HSE06 with spin–orbit coupling run on Sn3As4 in P-43m, #215, p-type transport finished: Seebeck coefficient α for a doping density of 1e+18/cm³ at 900 K = 654 μV/K, Seebeck coefficient α for a doping density of 1e+19/cm³ at 900 K = 549 μV/K, Seebeck coefficient α for a doping density of 1e+20/cm³ at 900 K = 352 μV/K, Seebeck coefficient α for a doping density of 1e+21/cm³ at 900 K = 160 μV/K
r2SCAN with spin–orbit coupling run on HfGeSe in P4/nmm, #129, p-type transport (remark: The undoped crystal's own electrons and holes change the coefficient by 10 μV/K or more up to 10²⁰ per cm³ at 300 K, up to 10²¹ at 600 K and up to 10²¹ at 900 K, and the second set's often at heavier doping and lower temperature too. Those values hang on the overlap, and on giving electrons and holes the same relaxation time. r2SCAN can close a real gap. HSE06 gives these bands no gap) finished: Seebeck coefficient α for a doping density of 1e+18/cm³ at 900 K = 24 μV/K, Seebeck coefficient α for a doping density of 1e+19/cm³ at 900 K = 25 μV/K, Seebeck coefficient α for a doping density of 1e+20/cm³ at 900 K = 33 μV/K, Seebeck coefficient α for a doping density of 1e+21/cm³ at 900 K = 65 μV/K
HSE06 with spin–orbit coupling run on CsSn2Cl5 in I4/mcm, electrons finished: Seebeck coefficient α for a doping density of 1e+18/cm³ at 900 K = -710 μV/K, Seebeck coefficient α for a doping density of 1e+19/cm³ at 900 K = -512 μV/K, Seebeck coefficient α for a doping density of 1e+20/cm³ at 900 K = -319 μV/K, Seebeck coefficient α for a doping density of 1e+21/cm³ at 900 K = -149 μV/K
r2SCAN with spin–orbit coupling run on MgMoO4 in I41/amd, holes finished: Seebeck coefficient α for a doping density of 1e+18/cm³ at 900 K = 899 μV/K, Seebeck coefficient α for a doping density of 1e+19/cm³ at 900 K = 700 μV/K, Seebeck coefficient α for a doping density of 1e+20/cm³ at 900 K = 502 μV/K, Seebeck coefficient α for a doping density of 1e+21/cm³ at 900 K = 304 μV/K
HSE06 with spin–orbit coupling run on L21 Ru2TiGe, p-type transport finished: Seebeck coefficient α for a doping density of 1e+18/cm³ at 900 K = 338 μV/K, Seebeck coefficient α for a doping density of 1e+19/cm³ at 900 K = 338 μV/K, Seebeck coefficient α for a doping density of 1e+20/cm³ at 900 K = 165 μV/K
r2SCAN with spin–orbit coupling run on AgZnInSe3 in Cm, #8, conduction electrons (remark: The undoped crystal's own electrons and holes change the coefficient by 10 μV/K or more up to 10¹⁸ per cm³ at 600 K and up to 10¹⁸ at 900 K, and the second set's often at heavier doping and lower temperature too. Those values hang on the gap, and on giving electrons and holes the same relaxation time. r2SCAN usually makes a gap too narrow. HSE06 gives these bands a gap of 0.93 eV) finished: Seebeck coefficient α for a doping density of 1e+18/cm³ at 900 K = -166 μV/K, Seebeck coefficient α for a doping density of 1e+19/cm³ at 900 K = -158 μV/K, Seebeck coefficient α for a doping density of 1e+20/cm³ at 900 K = -63 μV/K
r2SCAN with spin–orbit coupling run on ordered In0.5Al0.5P in I-42d, #122, p-type transport finished: Seebeck coefficient α for a doping density of 1e+18/cm³ at 900 K = 720 μV/K, Seebeck coefficient α for a doping density of 1e+19/cm³ at 900 K = 522 μV/K, Seebeck coefficient α for a doping density of 1e+20/cm³ at 900 K = 326 μV/K, Seebeck coefficient α for a doping density of 1e+21/cm³ at 900 K = 147 μV/K
r2SCAN with spin–orbit coupling run on Rb2TeSe2 in Cmc2_1, #36, conduction electrons (remark: The undoped crystal's own electrons and holes change the coefficient by 10 μV/K or more up to 10¹⁸ per cm³ at 900 K, and the second set's often at heavier doping and lower temperature too. Those values hang on the gap, and on giving electrons and holes the same relaxation time. r2SCAN usually makes a gap too narrow. HSE06 gives these bands a gap of 1.41 eV) finished: Seebeck coefficient α for a doping density of 1e+18/cm³ at 900 K = -546 μV/K, Seebeck coefficient α for a doping density of 1e+19/cm³ at 900 K = -433 μV/K, Seebeck coefficient α for a doping density of 1e+20/cm³ at 900 K = -238 μV/K, Seebeck coefficient α for a doping density of 1e+21/cm³ at 900 K = -86 μV/K
HSE06 with spin–orbit coupling run on ordered Hf0.5Zr0.5O2 in Cmmm, #65, p-type transport finished: Seebeck coefficient α for a doping density of 1e+18/cm³ at 900 K = 722 μV/K, Seebeck coefficient α for a doping density of 1e+19/cm³ at 900 K = 524 μV/K, Seebeck coefficient α for a doping density of 1e+20/cm³ at 900 K = 328 μV/K, Seebeck coefficient α for a doping density of 1e+21/cm³ at 900 K = 153 μV/K
HSE06 with spin–orbit coupling run on Ag3(SO4)F in P-43m, electrons finished: Seebeck coefficient α for a doping density of 1e+18/cm³ at 900 K = -532 μV/K, Seebeck coefficient α for a doping density of 1e+19/cm³ at 900 K = -336 μV/K, Seebeck coefficient α for a doping density of 1e+20/cm³ at 900 K = -154 μV/K
r2SCAN with spin–orbit coupling run on gallium antimonide, p-type transport (remark: The undoped crystal's own electrons and holes change the coefficient by 10 μV/K or more up to 10¹⁸ per cm³ at 600 K and up to 10¹⁹ at 900 K, and the second set's often at heavier doping and lower temperature too. Those values, of which some even have their sign reversed, hang on the gap, and on giving electrons and holes the same relaxation time. r2SCAN usually makes a gap too narrow. HSE06 gives these bands a gap of 0.66 eV) finished: Seebeck coefficient α for a doping density of 1e+18/cm³ at 900 K = -136 μV/K, Seebeck coefficient α for a doping density of 1e+19/cm³ at 900 K = 238 μV/K, Seebeck coefficient α for a doping density of 1e+20/cm³ at 900 K = 174 μV/K
r2SCAN with spin–orbit coupling run on BaCu2P2S6 in P-1, #2, conduction electrons finished: Seebeck coefficient α for a doping density of 1e+18/cm³ at 900 K = -710 μV/K, Seebeck coefficient α for a doping density of 1e+19/cm³ at 900 K = -512 μV/K, Seebeck coefficient α for a doping density of 1e+20/cm³ at 900 K = -315 μV/K, Seebeck coefficient α for a doping density of 1e+21/cm³ at 900 K = -126 μV/K
r2SCAN with spin–orbit coupling run on Ca4GeS5 in I4, #79, p-type transport finished: Seebeck coefficient α for a doping density of 1e+18/cm³ at 900 K = 708 μV/K, Seebeck coefficient α for a doping density of 1e+19/cm³ at 900 K = 510 μV/K, Seebeck coefficient α for a doping density of 1e+20/cm³ at 900 K = 311 μV/K, Seebeck coefficient α for a doping density of 1e+21/cm³ at 900 K = 104 μV/K
r2SCAN with spin–orbit coupling run on BeAl2SiN4 in I-42m, #121, conduction electrons finished: Seebeck coefficient α for a doping density of 1e+18/cm³ at 900 K = -561 μV/K, Seebeck coefficient α for a doping density of 1e+19/cm³ at 900 K = -367 μV/K, Seebeck coefficient α for a doping density of 1e+20/cm³ at 900 K = -197 μV/K
r2SCAN with spin–orbit coupling run on Cu2InGaTe4 in I-4, electrons (remark: The undoped crystal's own electrons and holes change the coefficient by 10 μV/K or more up to 10¹⁸ per cm³ at 900 K, and the second set's often at heavier doping and lower temperature too. Those values hang on the gap, and on giving electrons and holes the same relaxation time. r2SCAN usually makes a gap too narrow. HSE06 gives these bands a gap of 1.00 eV) finished: Seebeck coefficient α for a doping density of 1e+18/cm³ at 900 K = -272 μV/K, Seebeck coefficient α for a doping density of 1e+19/cm³ at 900 K = -313 μV/K, Seebeck coefficient α for a doping density of 1e+20/cm³ at 900 K = -204 μV/K, Seebeck coefficient α for a doping density of 1e+21/cm³ at 900 K = -100 μV/K
HSE06 with spin–orbit coupling run on Y2O2(O2) in C2/m, #12, p-type transport finished: Seebeck coefficient α for a doping density of 1e+18/cm³ at 900 K = 846 μV/K, Seebeck coefficient α for a doping density of 1e+19/cm³ at 900 K = 648 μV/K, Seebeck coefficient α for a doping density of 1e+20/cm³ at 900 K = 449 μV/K, Seebeck coefficient α for a doping density of 1e+21/cm³ at 900 K = 254 μV/K
r2SCAN with spin–orbit coupling run on DyMgIn in P-62m, #189, conduction electrons (remark: The undoped crystal's own electrons and holes change the coefficient by 10 μV/K or more up to 10²¹ per cm³ at 300 K, up to 10²¹ at 600 K and up to 10²¹ at 900 K, and the second set's often at heavier doping and lower temperature too. Those values hang on the overlap, and on giving electrons and holes the same relaxation time. r2SCAN can close a real gap. In the DFT code and without spin-orbit coupling, HSE06 gives these bands no gap) finished: Seebeck coefficient α for a doping density of 1e+18/cm³ at 900 K = -28 μV/K, Seebeck coefficient α for a doping density of 1e+19/cm³ at 900 K = -28 μV/K, Seebeck coefficient α for a doping density of 1e+20/cm³ at 900 K = -31 μV/K, Seebeck coefficient α for a doping density of 1e+21/cm³ at 900 K = -42 μV/K
r2SCAN with spin–orbit coupling run on Zn4SeS3 in R3m, holes finished: Seebeck coefficient α for a doping density of 1e+18/cm³ at 900 K = 610 μV/K, Seebeck coefficient α for a doping density of 1e+19/cm³ at 900 K = 413 μV/K, Seebeck coefficient α for a doping density of 1e+20/cm³ at 900 K = 227 μV/K, Seebeck coefficient α for a doping density of 1e+21/cm³ at 900 K = 91 μV/K
r2SCAN with spin–orbit coupling run on MgZrN2 in I4_1/amd, #141, conduction electrons (remark: The undoped crystal's own electrons and holes change the coefficient by 10 μV/K or more up to 10¹⁸ per cm³ at 900 K, and the second set's often at heavier doping and lower temperature too. Those values hang on the gap, and on giving electrons and holes the same relaxation time. r2SCAN usually makes a gap too narrow. HSE06 gives these bands a gap of 1.57 eV) finished: Seebeck coefficient α for a doping density of 1e+18/cm³ at 900 K = -504 μV/K, Seebeck coefficient α for a doping density of 1e+19/cm³ at 900 K = -321 μV/K, Seebeck coefficient α for a doping density of 1e+20/cm³ at 900 K = -144 μV/K
HSE06 with spin–orbit coupling run on AgCuIn2Te2Se2 in C2, #5, p-type transport finished: Seebeck coefficient α for a doping density of 1e+18/cm³ at 900 K = 293 μV/K, Seebeck coefficient α for a doping density of 1e+19/cm³ at 900 K = 424 μV/K, Seebeck coefficient α for a doping density of 1e+20/cm³ at 900 K = 247 μV/K, Seebeck coefficient α for a doping density of 1e+21/cm³ at 900 K = 112 μV/K
HSE06 with spin–orbit coupling run on Ag3SbSe4 in I-42m, electrons finished: Seebeck coefficient α for a doping density of 1e+18/cm³ at 900 K = -208 μV/K, Seebeck coefficient α for a doping density of 1e+19/cm³ at 900 K = -187 μV/K, Seebeck coefficient α for a doping density of 1e+20/cm³ at 900 K = -120 μV/K
HSE06 with spin–orbit coupling run on Bi3InS6 in Cmc2_1, #36, p-type transport finished: Seebeck coefficient α for a doping density of 1e+18/cm³ at 900 K = 779 μV/K, Seebeck coefficient α for a doping density of 1e+19/cm³ at 900 K = 592 μV/K, Seebeck coefficient α for a doping density of 1e+20/cm³ at 900 K = 393 μV/K, Seebeck coefficient α for a doping density of 1e+21/cm³ at 900 K = 195 μV/K
HSE06 with spin–orbit coupling run on HfTi2Ni3PdAs4 in Pm, #6, p-type transport finished: Seebeck coefficient α for a doping density of 1e+18/cm³ at 900 K = -9 μV/K, Seebeck coefficient α for a doping density of 1e+19/cm³ at 900 K = -8 μV/K, Seebeck coefficient α for a doping density of 1e+20/cm³ at 900 K = 0 μV/K, Seebeck coefficient α for a doping density of 1e+21/cm³ at 900 K = 45 μV/K
HSE06 with spin–orbit coupling run on strontium orthoborate in R-3c, #167, p-type transport finished: Seebeck coefficient α for a doping density of 1e+18/cm³ at 900 K = 807 μV/K, Seebeck coefficient α for a doping density of 1e+19/cm³ at 900 K = 609 μV/K, Seebeck coefficient α for a doping density of 1e+20/cm³ at 900 K = 410 μV/K, Seebeck coefficient α for a doping density of 1e+21/cm³ at 900 K = 212 μV/K
HSE06 with spin–orbit coupling run on BaTaSbO6 in P-31c, #163, p-type transport finished: Seebeck coefficient α for a doping density of 1e+18/cm³ at 900 K = 838 μV/K, Seebeck coefficient α for a doping density of 1e+19/cm³ at 900 K = 640 μV/K, Seebeck coefficient α for a doping density of 1e+20/cm³ at 900 K = 442 μV/K, Seebeck coefficient α for a doping density of 1e+21/cm³ at 900 K = 249 μV/K
r2SCAN with spin–orbit coupling run on CaAl2Sb2O7 in R32, #155, conduction electrons finished: Seebeck coefficient α for a doping density of 1e+18/cm³ at 900 K = -706 μV/K, Seebeck coefficient α for a doping density of 1e+19/cm³ at 900 K = -508 μV/K, Seebeck coefficient α for a doping density of 1e+20/cm³ at 900 K = -309 μV/K, Seebeck coefficient α for a doping density of 1e+21/cm³ at 900 K = -116 μV/K
r2SCAN with spin–orbit coupling run on SrSnS3 in Pnma, #62, p-type transport (remark: The undoped crystal's own electrons and holes change the coefficient by 10 μV/K or more up to 10¹⁸ per cm³ at 900 K, and the second set's often at heavier doping and lower temperature too. Those values hang on the gap, and on giving electrons and holes the same relaxation time. r2SCAN usually makes a gap too narrow. HSE06 gives these bands a gap of 1.61 eV) finished: Seebeck coefficient α for a doping density of 1e+18/cm³ at 900 K = 577 μV/K, Seebeck coefficient α for a doping density of 1e+19/cm³ at 900 K = 524 μV/K, Seebeck coefficient α for a doping density of 1e+20/cm³ at 900 K = 328 μV/K, Seebeck coefficient α for a doping density of 1e+21/cm³ at 900 K = 136 μV/K
HSE06 with spin–orbit coupling run on Ag2CdSiO4 in I-4, #82, p-type transport finished: Seebeck coefficient α for a doping density of 1e+18/cm³ at 900 K = 664 μV/K, Seebeck coefficient α for a doping density of 1e+19/cm³ at 900 K = 471 μV/K, Seebeck coefficient α for a doping density of 1e+20/cm³ at 900 K = 277 μV/K, Seebeck coefficient α for a doping density of 1e+21/cm³ at 900 K = 113 μV/K
r2SCAN with spin–orbit coupling run on Cs2LiNbS4 in P-1, #2, conduction electrons finished: Seebeck coefficient α for a doping density of 1e+18/cm³ at 900 K = -762 μV/K, Seebeck coefficient α for a doping density of 1e+19/cm³ at 900 K = -564 μV/K, Seebeck coefficient α for a doping density of 1e+20/cm³ at 900 K = -366 μV/K, Seebeck coefficient α for a doping density of 1e+21/cm³ at 900 K = -173 μV/K
HSE06 with spin–orbit coupling run on CaTe3O8 in C2/c, electrons finished: Seebeck coefficient α for a doping density of 1e+18/cm³ at 900 K = -686 μV/K, Seebeck coefficient α for a doping density of 1e+19/cm³ at 900 K = -488 μV/K, Seebeck coefficient α for a doping density of 1e+20/cm³ at 900 K = -300 μV/K, Seebeck coefficient α for a doping density of 1e+21/cm³ at 900 K = -133 μV/K
HSE06 with spin–orbit coupling run on strontium thioaluminate in Cccm, #66, p-type transport finished: Seebeck coefficient α for a doping density of 1e+18/cm³ at 900 K = 761 μV/K, Seebeck coefficient α for a doping density of 1e+19/cm³ at 900 K = 562 μV/K, Seebeck coefficient α for a doping density of 1e+20/cm³ at 900 K = 364 μV/K, Seebeck coefficient α for a doping density of 1e+21/cm³ at 900 K = 171 μV/K
HSE06 with spin–orbit coupling run on Zn4TeSe2S in I-42m, electrons finished: Seebeck coefficient α for a doping density of 1e+18/cm³ at 900 K = -395 μV/K, Seebeck coefficient α for a doping density of 1e+19/cm³ at 900 K = -206 μV/K, Seebeck coefficient α for a doping density of 1e+20/cm³ at 900 K = -71 μV/K